First-principles data

With LDA, we obtain for ordered MoAs₁.₅P₀.₅ in P1, No. 1 (remark: doubtful: it includes the strain energy of another functional's geometry) a mixing energy relative to MoP₂ and MoAs₂ in the Cmc21 structure of 21.17 meV atom⁻¹.
With WC, we obtain for a (100) slab of magnesium telluride in P4₂/mnm, No. 136 (15.5 Å film) (remark: doubtful: it includes the strain energy of another functional's geometry) a surface energy of 0.22 J m-2.
With BLYP, we obtain for TiHf₆Zr₂ in Amm2, No. 38 (remark: doubtful: it includes the strain energy of another functional's geometry) a mixing energy relative to TiZr₈ and TiHf₈ in the P6/mmm structure of -10.36 meV atom⁻¹.
With PBEsol, we obtain for Sc₄TiN₄ in I4/m, No. 87 a frequency of the lowest Γ-point optical mode (negative values denote imaginary frequencies) of 244.8 cm-1.
With HSE06, we obtain for KSO₄ in P1̄, No. 2 (remark: doubtful: it relaxed to a cell whose proportions differ from the given one's by over 8%) a computed E_gap of 6.65 eV.
Calculations on a neutral gallium-site vacancy (V(Ga)) in ordered TiRhNiGa₀.₅Al₀.₅ in P4̄m2, No. 115 (32-atom cell, from the pure elements) with PBEsol yield a formation energy of 2.66 eV.
Calculations on Ti substituting for Cr (next to 8 Cr) in V3Cr4 in R-3 (1 in 16) with PBEsol yield an electronic density of states near the Fermi level (within about 0.4 eV) of 0.998 states/eV per atom.
With N12, we obtain for a film with its surfaces parallel to the (001) planes of Cr₂Rh₅ (about 10 Å thick ({11-23} on the underlying hexagonal axes)) a net magnetic moment μ of 0.18 μ_B/atom.
Calculations on ordered In₀.₅Ga₁.₅NAs in P3m1, No. 156 with rMS-RPBEl yield a computed ε(lowest unoccupied) − ε(highest occupied) of 0.000 eV.
With r2SCAN, we obtain for a palladium-for-gold substitution (Pd(Au)) (next to 6 Al) in Sr₂Au₅Al₅ in Pmmm, No. 47 (1 in 10) an electronic density of states near the Fermi level (within about 0.4 eV) of 0.376 states/eV per atom.
Calculations on an oxygen-for-nitrogen substitution (O(N)) (next to 5 Al and 1 Ga) in GaAl₂N₃ in P4/nmm, No. 129 (1 in 24) with HSE06 (remark: doubtful: it includes the strain energy of another functional's geometry) yield an energy of substitution of -0.87 eV.
Calculations on Ni substituting for Zn in ilmenite-type ZnSiO3 in R-3 (1 in 8) with r2SCAN yield a length of lattice vector a of 4.743 angstrom, a length of lattice vector c of 13.75 angstrom, a ⟨d⟩ from the doped site to its 3 NNs of 2.012 angstrom and a volume change per atom of -0.401 %.
Calculations on a freestanding sheet of Hf₂Ti₂SnS₁₀ in C2/m, No. 12 (1 layer) with r2SCAN+D3(BJ) yield an enthalpy of formation of -1.40 eV per atom.
With SevenNet-0 (machine-learned potential), we obtain for neutral antisite gold on the palladium sublattice (Au(Pd)) (next to 3 Au, 4 Pd and 5 Pt) in Pt₃Pd₄Au in C2/m, No. 12 (32-atom cell, from the pure elements) a formation energy of 0.07 eV.
With DD-r2SCANH, we obtain for a zinc-for-tungsten substitution (Zn(W)) in wolframite-type magnesium tungsten oxide (1 in 4) a computed ε(lowest unoccupied) − ε(highest occupied) of 2.598 eV, a total magnetic moment per cell of 4 μ_B and a largest atomic spin magnetic moment of 0.869 μ_B.
With HSE06, we obtain for a (110) slab of ordered Mg₀.₅Zn₀.₅Ag in Fm3̄m, No. 225 (9.0 Å film) an electronic density of states near the Fermi level (within about 0.2 eV) of 0.287 states/eV per atom.